At the r2SCAN level, an O atom (bonded to 1 Ga and 2 Zn; to 2 Ga and 2 Zn without the defect; 2.27 Å from the defect) at an O vacancy holding one H (charge +1; as H on metal; the missing O was bonded to 1 In, 1 Ga and 2 Zn; nearest metals Zn at 2.1 Å, Ga at 2.1 Å, In at 2.1 Å, Zn at 2.3 Å and Zn at 3.3 Å) in InGaZnO4 in the amorphous phase (remark: such values missed their lab check; a learned potential made the glass; the sign means little, as η is near 1) shows an oxygen-17 quadrupolar coupling C_Q of 4.16 MHz and a quadrupole asymmetry parameter η of 0.90. At the r2SCAN level, an O vacancy defect neighboring Mg substituting for Si (Vac_{O}–Mg_{Si}) in α-quartz silicon dioxide (in its lowest form at each charge) (remark: its two charges lie on unlike sites or axes; not checked against measurements) shows a (2−/−) level relative to the valence band maximum of 4.46 eV, a ∂(ε(-1/-2) − E_VBM)/∂P of -30 meV/GPa and a shift per unit pressure of the (-1/-2) trap depth measured from the conduction band edge, EC − ET of 124 meV/GPa.